- Pd2CuIn in P4/mmm: r2SCAN+rVV10 formation energy per atom -0.44 eV atom⁻¹
- TaZr in P4/nmm, with the lattice vectors of ZrMo: DFT (r2SCAN) phonon-limited in-plane resistivity ρ_ab at 300 K 27.61 micro-ohm cm, c-axis ρ_e-ph at 300 K 49.12 micro-ohm cm, electron-phonon mass enhancement parameter λ 1.087, electron MFP at 300 K 2.296 nm
- Mo5W3 in P-4m2, with the lattice vectors of Ta3Mo5: HISS (remark: doubtful: the average over energy may be far from the value at the Fermi level itself, and can even change the other way) D(E) averaged from about 0.2 eV below to about 0.2 eV above E_F 0.328 states/eV per atom
- AlGa4BN6 in R3, uniaxial strain ε = -1% along [0001]: DFT (PBEsol) total energy per atom referenced to zero strain 1.157 meV atom⁻¹, stress along the uniaxial loading direction (positive for tension) -3.638 GPa
- CuAu4Si in Cmmm: hybrid DFT (HSE06) calculated bandgap energy 0.00 eV
- Ag2ZnSnS4 in I-4, at 8 GPa: PET-OMAD-S (machine-learned potential) lowest zone-center optical phonon frequency (negative if imaginary) -30.12 cm⁻¹
- 2H-CuYO2: hybrid DFT (HSE06) calculated bandgap energy 3.97 eV [expt.: CuYO2 (phase not stated): optical gap 3.5 eV]
- PtHfSi in Imm2: DFT (r2SCAN) lowest zone-center optical phonon frequency (negative if imaginary) 86.67 cm⁻¹
- HgMgTeSe in Cm: optB86b-vdW (remark: doubtful: it includes the strain energy of another functional's geometry) ΔE_mix vs. Cm MgHgSe2 and Cm MgHgTe2 -10.89 meV atom⁻¹
- Al5AgTi in P4/mmm: BLYP (remark: doubtful: it includes the strain energy of another functional's geometry) formation energy per atom -0.13 eV atom⁻¹
- PdKRbBr4 in Pmmm, +3.38% [001]/[100] shear strain: DFT (PBEsol) (remark: doubtful) static dielectric constant κ 5.6
- ZnC4H4SeS3 in P1: hybrid DFT (HSE06) calculated bandgap energy 2.99 eV
- SnSc2N in Immm: DFT (r2SCAN) crystallographic density D_x 4.640 g cm⁻³, mean nearest-neighbor separation 2.299 Å, unit-cell parameter a 3.077 Å, b lattice parameter 5.735 Å, cell length c 9.028 Å, average distance from the Sn site to its 2 nearest neighbors 2.868 Å
- VSn in I4/mmm: hybrid DFT (HSE06) D(E) averaged from about 0.2 eV below to about 0.2 eV above E_F 0.427 states/eV per atom, average v_F 5.003 10⁵ m/s
- RuTa2 in I4/mmm: DFT (r2SCAN) electrical resistivity at 300 K 44.9 micro-ohm cm
- SnWHf in I4/mmm: hybrid DFT (HSE06) (remark: without LO-TO splitting) ω_max(Γ) 212 cm⁻¹
- Cu2Sr2SiGe in P-6m2: HISS mean atomic volume 23.3 Å³ per atom
- orthorhombic KCN in Pmmn, +4.5% [001]/[100] shear strain: DFT (PBEsol) static dielectric constant κ 4.9 [expt.: unstrained KCN (Fm-3m): static permittivity 6.15 (298 K, at 2 MHz)]
- Au3Cr in Pm-3m: SevenNet-l3i5 (machine-learned potential) polycrystalline shear modulus in the Voigt-Reuss-Hill approximation 17.46 GPa, Young's modulus (Voigt–Reuss–Hill average) 50.08 GPa, second-order elastic constant C11 141.6 GPa, second-order elastic constant C12 118.1 GPa, second-order elastic constant C44 22.74 GPa, VRH Poisson's ratio 0.434
- CaMgSn2O6 in Imm2: DFT (LDA) (remark: doubtful) harmonic average of the effective mass of holes over crystal directions 1.784 mₑ
- HgCd3Mg2Se6 in P3m1: DFT (r2SCAN) mean atomic volume 28.1 Å³ per atom
- Mn4FeGe3 in P4/mmm: DFT (PBEsol) D(E) averaged from about 0.2 eV below to about 0.2 eV above E_F 0.918 states/eV per atom, spin polarization around the Fermi energy -22.17 %, largest atomic spin magnetic moment 1.877 μB
- GeSi4C5 in Imm2, with the lattice vectors of SnSi4C5: DFT (r2SCAN) mean nearest-neighbor separation 1.929 Å, average distance from the Ge site to its 4 nearest neighbors 2.006 Å
- Hg3Cd4MgS8 in P3m1: PET-MAD-S 1.6+D3(BJ) (machine-learned potential) second-order elastic constant C44 11.36 GPa, VRH Poisson's ratio 0.394, aggregate compressional wave velocity V_P 3.761 km s⁻¹, polycrystalline shear wave velocity 1.573 km s⁻¹, Debye temperature from elastic constants 181.3 K
- Hg3CdTe4 in P-43m: DFT (r2SCAN) mean atomic volume 35.5 Å³ per atom
- Cd2HgS3 in P-4m2: DFT (PBEsol) lowest zone-center optical phonon frequency (negative if imaginary) 25.11 cm⁻¹, average lattice thermal conductivity at 300 K 2.156 W/m·K, κ_L (⊥ c, 300 K) 2.611 W/m·K, average lattice thermal conductivity of the isotopically pure crystal at 300 K 2.193 W/m·K
- Pb2Mg2Sr in I4/mmm: hybrid DFT (HSE06) compression modulus 32 GPa
- AlInSc2N4 in R-3m: DFT (PBEsol) average electron effective mass 0.51 mₑ
- SnPb4S3Se2 in Imm2, (100) biaxial strain, ε_∥ = -3%, ε_⊥ = 0: DFT (PBEsol) total energy per atom referenced to zero strain 21.47 meV atom⁻¹, average in-plane normal stress (+ tensile, − compressive) -4.653 GPa
- NiAs-type NbS, +3% (10-10) biaxial strain: DFT (r2SCAN) D(E) averaged from about 0.2 eV below to about 0.2 eV above E_F 0.672 states/eV per atom, average v_F 5.281 10⁵ m/s, total energy per atom referenced to zero strain 24.19 meV atom⁻¹, average in-plane normal stress (+ tensile, − compressive) 8.360 GPa
- Zn5Au in P-62m, -1% (0001) biaxial strain: DFT (PBEsol) (remark: without LO-TO splitting) ω_max(Γ) 203 cm⁻¹
- Al3AsSb2 in P3m1: DFT (PBEsol) lowest zone-center optical phonon frequency (negative if imaginary) 44.60 cm⁻¹, average lattice thermal conductivity at 300 K 27.24 W/m·K, κ_L along the c axis at 300 K 24.24 W/m·K, average lattice thermal conductivity of the isotopically pure crystal at 300 K 27.66 W/m·K